Calculated properties

We ran r2SCAN with HSE06 band edges on Cr substituting for Zn (CrZn) in clinopyroxene zinc metasilicate (C2/c) (Wyckoff site 4e at 0, 0.77, 0.25, growth conditions giving the lowest defect formation energy) and found that its defect formation energy with E_F halfway between the VBM and CBM is 0.56 eV.
When Hf on the Zr site (HfZr) in ordered Hf0.75Zr0.25O2 (P1) (at the chemical potential limit most favorable to the defect) is calculated with r2SCAN with HSE06 band edges (remark: further charges may be stable; Its formation energy is below zero at every Fermi level, so either the crystal takes up this defect in bulk, or a competing phase that would limit it isn't listed), the defect formation energy with E_F halfway between the VBM and CBM is -0.17 eV.
We ran r2SCAN+rVV10 with HSE06 band edges on Zr substituting for Sc (ZrSc) in scandium oxide chloride (Pmmn) (at the chemical potential limit most favorable to the defect) and found that its defect formation energy with E_F halfway between the VBM and CBM is -0.97 eV.
We ran r2SCAN+rVV10 with HSE06 band edges on Ce vacancy in Na2CeSb2S6 (C2/m) (in the growth that favours it most) and found that its defect formation energy with E_F halfway between the VBM and CBM is 0.62 eV.